Simulation summary

Crystal, System, Theory, Remark, Result
inward migration of F at the IrSi(011) surface with Si termination, "b < a < c, 1.3 F/nm², surface to ≤ 2.15 Å subsurface, most stable sites", RPBE on rescaled rev-vdW-DF2 geometries, not checked against measurements; the saddle leads to a state with a displaced host atom, overall barrier (without zero-point energy) 5.79 eV
"hydroxylated anatase TiO2(001), OH_t density = 4.7 nm⁻² (t = terminal)", "reaction O-H* + Sn(NMe2)4 → O-Sn(NMe2)3* + HNMe2 (first ligand exchange), lateral cell area of 1.28 nm²", ωB97M-V//r2SCAN+rVV10, r2SCAN+rVV10 missed its lab check on barriers; a barrierless path may exist; a higher saddle may lie on the way; other bonds change too; the saddle covers only a later part of the step, "overall barrier (largest rise from any state to a later one, desorption included) 0.47 eV"
Ti(0001) with its terrace covered by 0.8 I per nm², "etch step *Ti + *I → TiI(g) (the Ti is an adatom, and takes I from the terrace), A = 1.19 nm² per surface cell", RPBE//r2SCAN+rVV10, not checked against measurements; its electronic state is in doubt; r2SCAN+rVV10's magnetism here may be an artefact; the open-shell product is less sure, "overall barrier (largest rise from any state to a later one, desorption included) 4.17 eV"
inward diffusion of N at the Al-terminated Al3Ta(110) surface, "the most weakly bound atom of an adsorbed layer of 4.3 N atoms/nm² (3 per cell), with the others left on the surface, from its most stable site up to 2.15 Å deep to that 2.15 to 5 Å deep", r2SCAN+rVV10 on rescaled rev-vdW-DF2 geometries, not checked against measurements, overall barrier (without zero-point energy) 1.82 eV
nitrogen in-diffusion at W(110), "weakest-bound atom of a 10.5 atoms/nm² N adlayer (6 per supercell), from its preferred adsorption site to its preferred subsurface site in the top 2.15 Å, others still adsorbed", BEEF-vdW on rescaled rev-vdW-DF2 geometries, not checked against measurements; the saddle leads to a state with another adatom moved, overall barrier (without zero-point energy) 1.93 eV
"Si(100)-(2×1), with one H on each dimer atom", "reaction Si-H* + AlH3(NMe3) → Si-AlH2(NMe3)* + H2 (ligand exchange on a hydrogen-ended surface), 1.18 nm² cell", HSE06-D3(BJ)//r2SCAN+rVV10, not checked against measurements; includes a rearrangement after desorption, "overall barrier (largest rise from any state to a later one, desorption included) 1.19 eV"
a-HfF4, "ligand transfer F* + Ga(CH3)3 → CH3* + GaF(CH3)2, which hands CH3 to a top Hf atom (originally bonded to 6 F), A = 1.39 nm² per surface cell", ωB97M-V//r2SCAN+rVV10, r2SCAN+rVV10 missed its lab check on barriers; a higher saddle may lie on the way; a more strongly bound state lies off this path; one site of one small amorphous model, "overall barrier (largest rise from any state to a later one, desorption included) 1.91 eV"
"β-Si3N4 (0001) slab, Si-H coverage 6.0 nm⁻² and NH coverage 6.0 nm⁻²", "etch step (*N)2(*NH)SiH + HF(g) + H2O(g) → (*N)(*NH)SiHF + *NH + H2O(g) (HF breaking the Si-N back bond (to *N), with H2O as the proton's relay), 1.50 nm² slab model", HSE06-D3(BJ)//r2SCAN+rVV10 with a CCSD(T) cluster correction, r2SCAN+rVV10 missed its lab check on barriers; a better way to the gas may need less, "overall barrier (largest rise from any state to a later one, desorption included) 1.02 eV"
"hydroxylated monoclinic ZrO2(-111), with 4.5 bridging OH per nm²", "reaction O-H* + SiH2(NEt2)2 → O-SiH2(NEt2)* + HNEt2 (first ligand exchange), 1.33 nm² cell", RPBE//r2SCAN+rVV10, "r2SCAN+rVV10 missed its lab check on barriers; a higher saddle may lie on the way; the path ends above the lowest product, and the step's own rise may be far lower", "overall barrier (largest rise from any state to a later one, desorption included) 1.05 eV"
bare monoclinic HfO2(-111), "etch step *OH + *OH → *O + H2O(g) (H2O forming from OH and a neighbouring OH; once the site has reacted with 2 HF), 1.31 nm² cell", rev-vdW-DF2//r2SCAN+rVV10, not checked against measurements; a better way to the gas may need less; a higher saddle may lie on the way; other bonds change too; the initial surface may have a lower form; the reference surface relaxed to a lower form; the saddle covers only a later part of the step, "overall barrier (largest rise from any state to a later one, desorption included) 2.82 eV"
hydrogen-covered germanium (110) surface, "reaction CH3(g) + H* → CH4(g) (abstraction by a radical) at a surface Ge atom, lateral cell area of 1.36 nm²", RPBE//r2SCAN+rVV10, r2SCAN+rVV10 missed its lab check on barriers; no saddle was found, "overall barrier (largest rise from any state to a later one, desorption included) 0.04 eV"
outward diffusive transport of hydrogen at the stepped (10-15)-oriented Ru surface, "most weakly bound atom of a 9.9 atoms/nm² H adlayer (10 per cell), the rest remaining adsorbed, from its most stable site at a depth of 2.15–4.3 Å to its most stable subsurface site within 2.15 Å of the surface", RPBE on rescaled rev-vdW-DF2 geometries, not checked against measurements, overall barrier (without zero-point energy) 0.67 eV
N diffusion toward the bulk at the (111) face of Ni in its ferromagnetic state, "weakest-bound atom of a 4.2 atoms/nm² N adlayer (2 per supercell), from its preferred adsorption site to its preferred subsurface site in the top 2.15 Å, others still adsorbed", r2SCAN+rVV10 on rescaled rev-vdW-DF2 geometries, not checked against measurements; the saddle leads to a state with another adatom moved, overall barrier (without zero-point energy) 1.10 eV
pristine RuO2(110) surface, "etch step *Ru + *OH + HF(g) → *Ru-F + H2O(g) (HF turning OH into H2O; once the site has reacted with 1 HF), A = 1.18 nm² per surface cell", RPBE//r2SCAN+rVV10, not checked against measurements; a better way to the gas may need less; its electronic state is in doubt; no saddle was found; r2SCAN+rVV10's magnetism here may be an artefact; the barrier from the intact adsorbed state is unknown, "overall barrier (largest rise from any state to a later one, desorption included) 1.42 eV"
α-cristobalite SiO2(101) with 4.9 NH2 per 100 Å², "etch step (*O)2Si(OH)2 + H2O(g) + H2O(g) → (*O)Si(OH)3 + *OH + H2O(g) (H2O breaking the Si-O back bond, with a second H2O as the proton's relay; once the site has reacted with 1 H2O), 1.63 nm² slab model", HSE06-D3(BJ)//r2SCAN+rVV10, "r2SCAN+rVV10 missed its lab check on barriers; a better way to the gas may need less; a higher saddle may lie on the way; a lower path may exist; the surface is metastable, as it has a lower form", "overall barrier (largest rise from any state to a later one, desorption included) 1.22 eV"
clean InAs(110), "etch step *In + *AsH2 + HBr(g) → *In-Br + AsH3(g) (HBr turning AsH2 into AsH3; once the site has reacted with 2 HBr), 1.57 nm² slab model", rev-vdW-DF2//r2SCAN+rVV10, not checked against measurements; a higher saddle may lie on the way; a lower path may exist; includes a rearrangement after desorption; the saddle covers only a later part of the step, "overall barrier (largest rise from any state to a later one, desorption included) 0.49 eV"
β-ZrF4(100), "ligand transfer F* + Ga(CH3)3 → CH3* + GaF(CH3)2, which hands CH3 to a top Zr atom (originally bonded to 6 F), 1.54 nm² cell", RPBE//r2SCAN+rVV10, r2SCAN+rVV10 missed its lab check on barriers; a higher saddle may lie on the way; a lower path may exist; a more strongly bound state lies off this path, "overall barrier (largest rise from any state to a later one, desorption included) 1.15 eV"
inward diffusion of C at the Al-terminated γ-TiAl(110) surface, "indices of the four-atom cell, 1.5 C atoms/nm², from its most stable site on the surface to that up to 2.15 Å deep", RPBE on rescaled rev-vdW-DF2 geometries, not checked against measurements, overall barrier (without zero-point energy) 1.40 eV
O diffusion toward the surface at the Si-terminated (021) face of C49-phase TiSi2, "axes a < c < b, 1.2 O atoms/nm², from its most stable site 2.37 to 4.73 Å deep to that up to 2.37 Å deep", BEEF-vdW on rescaled rev-vdW-DF2 geometries, not checked against measurements; the real surface would probably be partly covered by its own adatoms, overall barrier (without zero-point energy) 0.42 eV
inward migration of P at the PtSi(011) surface with Si termination, "b < a < c, 1.3 P/nm², surface to ≤ 2.37 Å subsurface, most stable sites", RPBE on rescaled rev-vdW-DF2 geometries, not checked against measurements; the saddle leads to a state with a displaced host atom, overall barrier (without zero-point energy) 2.81 eV